Simulation summary

2-butyne adsorbed on bare Cu(111), molecular adsorption, coverage 1.14 nm⁻²
functional: rev-vdW-DF2
shortest bond from adsorbate C to surface Cu: 2.07 Å